Calculations on a Σ = 13 (431)[-111] symmetrical tilt grain boundary decorated with magnesium in face-centred cubic Cu (GB solute coverage = 1.02 atoms nm⁻²) with RPBE (remark: the same calculation in r2SCAN missed its lab check) yield a segregation energy at the most stable site, relative to the most stable site in bulk Cu (negative = bound) of -0.64 eV.